Computed values

DFT (r2SCAN) run on Ca₂Ni₁₅Zn₂ (space group R-3m, #166) finished: average Ca Bader charge = 1.37 e, average Ni Bader charge = -0.22 e, average Zn Bader charge = 0.30 e
DFT (r2SCAN) run on BaCaCuGe₃ (space group Fmmm, #69) finished: average Ba Bader charge = 1.23 e, average Ca Bader charge = 1.42 e, average Cu Bader charge = -0.32 e, average Ge Bader charge = -0.78 e
r²SCAN+rVV10 run on copper tungsten selenide (space group P-42m, #111) finished: average Cu Bader charge = 0.38 e, average W Bader charge = 1.35 e, average Se Bader charge = -0.53 e
DFT (r2SCAN) run on Ti₃MnB₄ (space group Pmmm, #47) finished: average Ti Bader charge = 1.46 e, average Mn Bader charge = -0.68 e, average B Bader charge = -0.93 e